DFT results

* Ta3W2Pt5 in P4/mmm: GGA-PBEsol V/N 15.6 Å3/atom
* CoPtAl$_{2}$ in P2/m, no. 10, +2.25% shear, axes [100] and [010]: GGA-PBE computed electronic band gap 0.00 eV
* LiBiSn$_{2}$O$_{6}$ in P4/mmm, no. 123: GGA-PBE electron effective mass m* 0.35 mₑ
* Ga$_{4}$PN$_{3}$ in P$\bar{4}$3m, no. 215: GFN1-xTB (tight binding) V/N 15.2 Å3/atom